Calculated properties

BaHI in P4/nmm by r2SCAN+rVV10 and r2SCAN => mean polar LO phonon energy 35 meV
orthorhombic GeS in #62 by r2SCAN+rVV10 and r2SCAN => mean polar LO phonon energy 37 meV
tetragonal SmBi2O4Cl in #123 by r²SCAN => mean polar LO phonon energy 46 meV
hexagonal SrBe3O4 in #190 by r²SCAN => mean polar LO phonon energy 71 meV
Ca2Sb2O2Se3 in C2/m by r²SCAN => mean polar LO phonon energy 23 meV
orthorhombic SnGeS2 in #31 by r2SCAN+rVV10 and r2SCAN => mean polar LO phonon energy 34 meV
SrCaZnP2 in Cmc21 by r²SCAN => mean polar LO phonon energy 36 meV
BiScF6 in R-3 by r²SCAN => mean polar LO phonon energy 58 meV
orthorhombic La2O2(O2) in #38 by r²SCAN => mean polar LO phonon energy 58 meV
Bi2In4S9 in P21/m by r2SCAN+rVV10 and r2SCAN => mean polar LO phonon energy 25 meV
zinc-blende GeSi by r²SCAN => mean polar LO phonon energy 52 meV
orthorhombic Sb2Se3 in #62 by r2SCAN+rVV10 and r2SCAN => mean polar LO phonon energy 18 meV